DFT results

crystal  space group  case  theory  remark  result  measured
trigonal TlGeSbTe3  P3m1, no. 156  -  r2SCAN+rVV10  -  formation energy per atom -0.2 eV/atom  -
cubic Ce4Rh3  I-43d, no. 220  -  a learned potential, Reuss's bound at 300 K, on a structure that the potential relaxed and DFT didn't  -  K_R (300 K, MLIP) 68.9 GPa  -
hexagonal AuPb  P63/mmc, no. 194  -  DFT (r2SCAN)  -  formation energy per atom -0.1 eV/atom  -
tetragonal Be2ThF8  I-4m2, no. 119  -  hybrid DFT (HSE06)  -  calculated band gap E_g 9.7 eV  -
orthorhombic GaOI  Pca21, no. 29  -  DFT (r2SCAN)  -  m_h* along the heaviest direction 19.38 mₑ; energy separation to the next band at the valence band maximum 0.25 eV; minimum CB to CB+1 separation ΔE_min around the CBM 2.55 eV; smallest energy separation to the next band among states near the valence band maximum 0.11 eV; absolute CBM offset between spin channels 0.00 eV; energy separation between the VBM and the opposite-spin valence band edge 0.00 eV  -
tetragonal BaFeO2F  P4/mmm, no. 123  -  DFT (r2SCAN)  or more  m_h* along the heaviest direction 50 mₑ  -
orthorhombic Cs3GeI3Br2  Cmcm, no. 63  -  hybrid DFT (HSE06)  -  calculated minimum direct energy gap 1.99 eV  -
hexagonal Pa2NiSi3  P-6m2, no. 187  -  DFT (PBEsol)  -  resistivity ρ at 300 K 20 micro-ohm cm  -
tetragonal Rh2ZrGa  I4/mmm, no. 139  -  DFT (r2SCAN)  -  formation energy per atom -0.9 eV/atom  -
orthorhombic Ba(SCN)2  Pmn21, no. 31  -  DFT (r2SCAN)  -  ε_∞ 3.02; wavenumber of the lowest optical phonon at the Γ point 28 cm-1; top of the phonon spectrum at Γ with the LO–TO correction applied 2148 cm-1  -
cubic LiYRh4  F-43m, no. 216  -  DFT (r2SCAN)  -  r2SCAN logarithmically averaged phonon energy ħω_log 11.1 meV; clean-limit London penetration depth (r2SCAN) 67 nm; coherence length ξ of the defect-free superconductor calculated with the r2SCAN functional 8 nm; spread of SC gap Δ(k) over the FS, r2SCAN 17 %; twice the first moment of the Eliashberg function α²F(ω) in r2SCAN 293 meV²  -
rhombohedral CsBiSe2  R-3m, no. 166  -  a fit to the RPA's screening (on r2SCAN's bands)  -  reciprocal screening length 1.15 Å⁻¹  -
NaSiPS  I212121  -  DFT (r2SCAN)  -  calculated band gap E_g 2.0 eV  -
rhombohedral V6Al2H3  R32, no. 155  -  DFT (r2SCAN)  -  formation energy per atom -0.3 eV/atom  -
tetragonal MgIn2Se4  P-42m, no. 111  -  DFT (r2SCAN)  -  crystal density 4.71 g/cm³; energy relative to the most stable decomposition products 9 meV/atom; E_coh per atom 3.30 eV/atom  -
δ-MoN  P63mc, no. 186  -  DFT (r2SCAN)  -  crystal density 9.09 g/cm³; E_coh per atom 5.72 eV/atom; density of states at the Fermi energy 0.34 per eV per atom  MoN (phase not stated): density 9180 kg/m³, or 9.18 g/cm³
trigonal HfSb2O6  P3, no. 143  -  r2SCAN with independent particles and HSE06's gap  -  IPA optical dielectric constant 4.57; V-number 17.9; spread in the absorption edge across light polarizations 0.24 eV; photovoltaic efficiency limit for an absorber thickness of 500 nm 3.1 %; α(589 nm) 0.00 per μm  -
triclinic Na2TiO3  P-1, no. 2  -  DFT (r2SCAN)  -  formation energy per atom -2.7 eV/atom  Na2TiO3 (phase not stated): formation enthalpy -1591.2 kJ/mol (298 K)
Ca2MgTl3  P-3m1  wavelength: 555, thickness: 10  DFT (PBEsol)  -  CIELAB b* 9; C* (CIE L*C*h) 10; flat-surface solar absorptance 24 %; light transmittance τ_v of a layer of thickness 10 nm under daylight illumination 41 %; width of the energy window where the principal components of Re ε differ in sign 0.00 eV; absolute reflectance anisotropy between polarizations at 555 nm 4 points  -
tetragonal HfSiTe  P4/nmm, no. 129  -  DFT (PBEsol)  -  formation energy per atom -0.8 eV/atom  -
cubic Sr2AlSbO6  Fm-3m, no. 225  -  DFT (r2SCAN)  -  ε_elec from r2SCAN 3.64  -
Lu2NiCO2  Immm  -  r2SCAN+rVV10  -  formation energy per atom -2.1 eV/atom  -
Sc2SnB2  P-6m2  -  DFT (r2SCAN)  -  formation energy per atom -0.8 eV/atom  -
FeOCl-type TiNI  -  -  r2SCAN+D4  -  formation energy per atom -1.4 eV/atom  -